Simulation summary

[AM05] BeLa3AlS7 (space group P63), Sn substituting for Al, 1 in 4: total magnetic moment per cell = 1.002 μB, largest atomic spin magnetic moment = 0.252 μB
[mTASK] GeMgP2 (space group I-42d), Ag-on-Ge substitution (Ag_Ge), 12.5% Ag substitution: total magnetic moment per cell = 3.001 μB, largest atomic spin magnetic moment = 0.352 μB
[PBEsol] ScCuZrSe4 (space group Imma), neutral Se vacancy (next to 1 Cu, 2 Sc and 1 Zr), 28-atom cell (remark: doubtful): total magnetic moment per cell = 0.157 μB, largest atomic spin magnetic moment = 0.029 μB
[PBEsol] α-O5V2 (space group Pmmn), Mn-on-vanadium substitution (Mn_V), 25% Mn substitution (remark: doubtful: the moment doesn't fit the electron count, so bands are partly filled on this k-mesh): total magnetic moment per cell = 1.25 μB, largest atomic spin magnetic moment = 0.955 μB
[PBEsol] Cs4FeO3 (space group P-1), Au-on-Fe substitution (Au_Fe), 1 of 4 replaced: total magnetic moment per cell = 11 μB, largest atomic spin magnetic moment = 3.001 μB
[PBEsol] AgAlS4Si (space group I-4), Sn-on-Al substitution (Sn_Al), 1 of 5 replaced: total magnetic moment per cell = 0.996 μB, largest atomic spin magnetic moment = 0.186 μB
[rMS-RPBEl] BaHfO6Sc2 (space group Pmc2_1), neutral Sc vacancy defect (Vac_Sc), 40-atom simulation cell: total magnetic moment per cell = 3 μB, largest atomic spin magnetic moment = 0.662 μB
[LDA] MgGa2SnN4 (space group Pm), neutral Ga vacancy (site 2 of 2), 32-atom cell: total magnetic moment per cell = 3 μB, largest atomic spin magnetic moment = 0.678 μB
[PBEsol] AgCs3F4 (space group Immm), neutral Cs vacancy defect (Vac_Cs) (8-fold site), 32-atom simulation cell: total magnetic moment per cell = 1 μB, largest atomic spin magnetic moment = 0.262 μB
[AM05] Bi4O11Ta2 (space group P-1), Ge-on-Bi substitution (Ge_Bi) (site 3 of 4), 1 of 8 replaced: total magnetic moment per cell = 0.998 μB, largest atomic spin magnetic moment = 0.337 μB
[LDA] ordered TlCl0.6Br0.4 (space group C2/m), O-on-Cl substitution (O_Cl) (6-fold site), 16.7% O substitution: total magnetic moment per cell = 0.989 μB, largest atomic spin magnetic moment = 0.313 μB
[r2SCAN+D3(BJ)-ATM] double perovskite Sr2AlTaO6 (space group Fm-3m), In substituting for Sr, 1 in 8: total magnetic moment per cell = 1 μB, largest atomic spin magnetic moment = 0.474 μB
[AM05] Cl3Cs2I3Zr (space group Fmm2), Te-on-Cl substitution (Te_Cl) (site 2 of 2), 8.33% Te substitution: total magnetic moment per cell = 1 μB, largest atomic spin magnetic moment = 0.713 μB
[vdW-DF] CuF6K2Ni (space group I4/mmm), Ca-on-K substitution (Ca_K), 1 of 6 replaced: total magnetic moment per cell = 4 μB, largest atomic spin magnetic moment = 1.538 μB
[optB88-vdW] BiCl6Y (space group C2), Se-on-Cl substitution (Se_Cl) (site 2 of 3), 1 of 24 replaced: total magnetic moment per cell = 1 μB, largest atomic spin magnetic moment = 0.511 μB
[r2SCAN+rVV10] CaF4V (space group I4_1md), Cl-on-F substitution (Cl_F) (next to 1 Ca and 2 V), 1 of 16 replaced: total magnetic moment per cell = 12 μB, largest atomic spin magnetic moment = 2.429 μB